Q: What does r2SCAN+rVV10 give for a vanadium substitutional on Mo (site 1 of 2) in trigonal Mo2SnS6 in P3m1 (1 out of 8)?
A: The energy of substitution is -0.15 eV.

Task: estimate the DFT-LDA result for the point defect Pb_Ca in alpha-CaF2 (1 out of 16) (remark: doubtful: it includes the strain energy of another functional's geometry).
Answer: energy of substitution 5.20 eV